Computed values

TiP-type zirconium monoarsenide, point defect Pb(As) (site 2 of 2), 1 in 16
functional: DFT-LDA
remark: doubtful: it includes the strain energy of another functional's geometry
substitution energy: 2.11 eV

NiS (P-3m1), Se substituting for S, 1 in 18
functional: PET-MAD-S 1.6 (machine-learned potential)
substitution energy: 0.32 eV

TiSn2NbS8 (P3m1, no. 156), point defect In(Sn) (site 2 of 2), 1 in 6
functional: PBE+D3(BJ)
substitution energy: 0.65 eV

wurtzite SiGe (P63mc), Al substituting for Si, 1 in 18
functional: DFT-LDA
remark: doubtful: it includes the strain energy of another functional's geometry
substitution energy: 0.32 eV

ordered In0.5Ga0.5P0.5As0.5 (Pm, no. 6), point defect Sb(As) (site 2 of 3), 1 in 6
functional: PET-MAD-S 1.6 (machine-learned potential)
substitution energy: 0.55 eV

cadmium metastannate (CdSnO3) (R32, no. 155), point defect Sb(Sn), 1 in 6
functional: PET-OMat-S (machine-learned potential)
substitution energy: 0.86 eV

willemite-II trisilicon tetranitride, point defect O(N), 1 in 16
functional: DFT (PBE)
remark: doubtful
substitution energy: 0.75 eV

TaMoS2Se2 (P-6m2), Nb substituting for Ta, 1 in 4
functional: MACE-MPA-0 (machine-learned potential)
remark: doubtful: it includes the strain energy of another functional's geometry
substitution energy: -0.08 eV

TaNbO5 (Pm, no. 6), point defect H(O) (next to 2 Ta), 1 in 20
functional: SevenNet-0+D3(BJ) (machine-learned potential)
substitution energy: 3.60 eV

CuNiS2 (P3m1, no. 156), point defect Pt(Ni) (site 3 of 3), 1 in 9
functional: DFT (PBEsol)
substitution energy: 0.47 eV

antifluorite Mg2Ge (Fm-3m), P substituting for Ge, 1 in 8
functional: MACE-MPA-0 (machine-learned potential)
substitution energy: -0.58 eV

TaMoSe4, Cl substituting for Se (next to 1 Mo and 2 Ta) in a sheet, 1 in 24
functional: MACE-MPA-0 (machine-learned potential)
substitution energy: -0.38 eV